{"compound": "(101) Ca3MnO4 surface", "space_group": "C2/m", "method": "r²SCAN+U", "γ_surf [J m⁻²]": 0.76}
{"compound": "(111) AuInZr surface", "space_group": "F-43m", "method": "DFT-r2SCAN", "remark": "may be polar", "γ_surf [J m⁻²]": 1.47}
{"compound": "Y4InN3", "space_group": "P63/mmc", "system": "(0001) surface", "method": "DFT-r2SCAN", "γ_surf [J m⁻²]": 1.53}
{"compound": "(010) Ga4HgSb4Te surface", "space_group": "Cm", "method": "r²SCAN+rVV10", "γ_surf [J m⁻²]": 0.59}
{"compound": "Zr5N2", "space_group": "C2/c", "system": "(310) surface", "method": "DFT-r2SCAN", "γ_surf [J m⁻²]": 2.02}
{"compound": "(111) Co4PrTh surface", "space_group": "Pmmm", "method": "DFT-r2SCAN", "γ_surf [J m⁻²]": 1.36}
{"compound": "(210) AsIn4P3 surface", "space_group": "P-43m", "method": "DFT-r2SCAN", "γ_surf [J m⁻²]": 0.90}
{"compound": "(102) BeHg3Te4 surface", "space_group": "I-42m", "method": "r²SCAN+rVV10", "γ_surf [J m⁻²]": 0.31}
{"compound": "(110) AgCuHgSiTe4 surface", "space_group": "I-4", "method": "DFT-r2SCAN", "γ_surf [J m⁻²]": 0.35}
{"compound": "(011) CuS3ScSr surface", "space_group": "Cmcm", "method": "DFT-r2SCAN", "γ_surf [J m⁻²]": 0.57}
{"compound": "CaLaSn2", "space_group": "Amm2", "system": "(001) surface", "method": "DFT-r2SCAN", "γ_surf [J m⁻²]": 0.56}
{"compound": "(100) DyRh2Si2 surface", "space_group": "P4/nmm", "method": "DFT-r2SCAN", "γ_surf [J m⁻²]": 1.73}
{"compound": "(101) F6NO2Ta surface", "space_group": "Cmmm", "method": "r²SCAN+rVV10", "γ_surf [J m⁻²]": 0.27}
{"compound": "(10-12) Ca2O3V surface", "space_group": "P-3m1", "method": "DFT-r2SCAN", "γ_surf [J m⁻²]": 0.92}
{"compound": "(100) GaPtTi2 surface", "space_group": "I4/mmm", "method": "DFT-r2SCAN", "γ_surf [J m⁻²]": 1.72}
{"compound": "(111) Na2O6TeZr surface", "space_group": "P21/c", "method": "DFT-r2SCAN", "γ_surf [J m⁻²]": 1.44}